Computed values

Within HSE06-D3(BJ)//r2SCAN+rVV10 with a ωB97M-V cluster correction, the etch step (*O)2SiF2 + Cl2(g) → (*O)SiClF2 + *OCl (Cl2 breaking the Si-O back bond) on α-quartz SiO2(0001) with 9.7 geminal silanols per nm² (1.44 nm² cell) (remark: not checked against measurements; a ligand bridges two atoms, which the equation doesn't show) is found to have a ΔE_rxn from isolated reactants to product of 2.23 eV.
C_{i} in ZrO2 in No. 29 was studied in DFT-r2SCAN (remark: the spin is unsure; a lower state may be missing), where its N_unpaired (q = +4) equals 0.0, its N_unpaired (q = +2) equals 0.0, its N_unpaired (q = 0) equals 0.0, its N_unpaired (q = -1) equals 1, its N_unpaired (q = -2) equals 0.0 and its C local moment for q = -1 (PAW sphere) equals 0.36 μB.
Within r2SCAN+rVV10, initially bare Cu(111), after adsorbing 6.1 O per nm² (0.66 nm² cell) is found to have a mean QTAIM (Bader) atomic charge in the starting surface, surface Cu subsequently bonded to 1 added O of -0.03 e, a Q_Bader (mean, after modification) of surface Cu bonded to 1 added O of 0.31 e, an average backbond length to Cu before the modification for surface Cu bound to 1 of the added O (intact backbonds only) of 2.513 Å and an average length of the unbroken Cu–Cu back bonds after surface modification, for surface Cu atoms with 1 added O attached of 2.519 Å.
An In atom (neighbours O at 2.12, 2.14, 2.16, 2.19, 2.27 and 2.34 Å; nearest metal Zn at 2.89 Å; 4.63 Å from the defect) at an O vacancy holding one H (charge 0; as H on metal; the missing O was bonded to 1 In, 1 Ga and 1 Zn; nearest metals Zn at 1.7 Å, In at 2.1 Å, Ga at 2.5 Å, Zn at 3.2 Å and Zn at 3.5 Å) in amorphous InGaZnO4 cooled from the melt at 270 K/ps was studied in LAK on r2SCAN geometries (remark: a learned potential made the glass; this form is never the stable one in HSE06), where its s-like net spin within the atom's PAW radius equals 0.002 electrons, its p-electron spin moment of the atom within its PAW sphere equals 0.000 electrons and its on-site d spin population (PAW sphere) equals 0.000 electrons.
Within rev-vdW-DF2, adsorbed Al(CH3CH(CH2)CH3) fragment on the mixed Al–Rh-terminated (110) facet of RhAl (remark: this method missed its lab check) is found to have an energy of formation from Al(s), CH4(g) and H2(g) of 0.86 eV.
wurtzite-structure GaN containing 25 at.% calcium and 25 at.% zirconium relative to total cations (zero pressure, one Ga24Ca12Zr12N48 SQS) was studied in DFT-HSE06 (remark: the same calculation in r2SCAN+rVV10 missed its lab check), where its high-frequency dielectric constant perpendicular to the c axis equals 5.51 and its out-of-plane optical dielectric constant (parallel to c) equals 5.62.
Within HSE06 on r2SCAN geometries, an O atom (of a hydroxyl; neighbours Zn at 1.96 Å (which has 4 O), Zn at 1.99 Å (5 O), In at 2.21 Å (4 O); H at 0.979 Å; 0.98 Å from the defect) at interstitial H (charge -1; as a hydroxyl; nearest metals Zn at 2.4 Å, Zn at 2.6 Å, Zn at 2.6 Å, Ga at 2.7 Å and In at 2.7 Å) in amorphous In-Ga-Zn oxide (In:Ga:Zn = 1:1:4) (remark: such values missed their lab check; a learned potential made the glass; the structure isn't a minimum in HSE06; it may ionize in a larger cell; metals trap two of the electrons, and in HSE06 such forms are almost never as stable as charge +1) is found to have a ¹⁷O C_Q of -5.13 MHz and a quadrupole asymmetry parameter η of 0.12.
The reaction BCl3(g) → BCl2* + Cl* (dissociative adsorption) at the two atoms of one dimer (bare Si and bare Si) on otherwise saturated Cl/Si(001)-(2×1) surface (cell area 2.36 nm²) was studied in r2SCAN+rVV10, where its TS bond length of the new B-Si bond equals 2.81 Å, its TS bond length of the new Cl-Si bond equals 3.68 Å and its saddle-point distance R(B···Cl) of the bond broken in the reaction equals 1.77 Å.
Within HSE06 ΔSCF on r2SCAN geometries, H_{i}-Vac_{N} in AlN (charge 0, atom: N with 4 Al at 1.86 to 1.90 Å, 2.3 Å from the defect) (remark: such values missed their lab check) is found to have a binding-energy shift of the N 1s photoemission peak from its position in the defect-free material of -0.25 eV.
Within r2SCAN+rVV10, the band of the antisymmetric N-H stretch of NH2 bonded to Si (one mode per cell) at the reacting site before the step N-MoF5* + N2H4 → N-MoF4(NHNH2)* + HF (earlier: MoF6 binds at N-H and loses F as HF; one surface proton had also moved) on β-Si3N4(0001) (NH2: 6.0 nm⁻², NH: 6.0 nm⁻²) (1.5 nm² surface cell) (remark: not checked against measurements) is found to have an infrared intensity I_⊥ (per cell, field perpendicular to the surface plane) of 0.2 km/mol.
Within DFT (LDA), wurtzite-structure GaN containing 16.7 at.% zinc and 16.7 at.% hafnium relative to total cations ((0001) thin film under 0% biaxial strain, one quasirandom Ga32Zn8Hf8N48 supercell) (remark: not checked against measurements) is found to have an open-circuit longitudinal sound velocity along the c axis of 6.44 km/s.
a slab model of the monoclinic HfO2 (011) surface (P21/c, free-standing, 8 cation layers) (1 O_ads (peroxide)/37 Å² on each face) was studied in HSE06 on r2SCAN+rVV10 geometries (remark: this method missed its lab check; the k-mesh can miss a band edge), where its ionisation energy I from bulk E_v (mean of top and bottom faces) equals 8.43 eV.
Aniline adsorbed on bare Ir(111) (1.02 nm² cell) was studied in r2SCAN+rVV10, where its change in the cell's dipole moment on adsorption (positive if its positive end points outward) equals 1.00 e Å, its work-function shift on adsorption equals -1.78 eV, its zero-point correction to the adsorption energy, ΔE_ZPE equals 0.02 eV and its harmonic ΔS of adsorption at 250 °C and 1 bar equals -237 J/(mol K).
Within r2SCAN+rVV10, the reaction Si-CH3 + H2 → Si-H + CH4 of one molecule with one Si-CH3 bond in hydrogenated amorphous silicon carbonitride (SiCN:H) with 39% H (modelled as Si36N22C28H54) (at one 1.86 Å bond picked for a low transition state, with the attacked Si bonded to 3 N and 1 C, and the leaving C to 3 H and 1 Si at angles of 109°, 112° and 113° to the bond, at the transition state) (remark: the glass is a bond-switching model; other bonds change too) is found to have a Bader charge on the attacked Si atom of 3.01 e, a Bader charge on the leaving C atom of -0.47 e, an atoms-in-molecules (AIM) net charge of the molecule's attacking hydrogen of -0.51 e and a partial charge (Bader) on the transferred H of 0.12 e.
Within r2SCAN with semicore states, a Ga atom (bonded to 5 O at 1.87 to 2.25 Å) in amorphous Ga-Zn oxide (Ga:Zn = 2:1) (defect-free, quenched sample 2) (remark: such values missed their lab check; a learned potential made the glass) is found to have a ⁷¹Ga quadrupole coupling constant (C_Q) of 11.4 MHz.
Within harmonic transition-state theory on RPBE//rev-vdW-DF2, the elementary step CH3C(C)C(CH)CH3* + O* → CH3C(C)C(C)CH3* + OH* on Ru(0001) is found to have a log10(k_f/s⁻¹) at 200 °C, per site at unit coverages of -1.4, a log10(k_f/s⁻¹) at 300 °C, per site at unit coverages of 1.2, a log10(k_f/s⁻¹) at 400 °C, per site at unit coverages of 3.0 and a log10 of the reverse rate constant in s⁻¹ at 300 °C, per site at unit coverages of 4.2.